First-principles data

compound, system, functional, interatomic distance r(Sc-O) for the bond to the departing group [angstrom]
ScF2(H2O)-OSc(OH)2(H2O) in water, "reactant, before attack at the bond written as a dash", B3LYP-D4/C-PCM, 2.050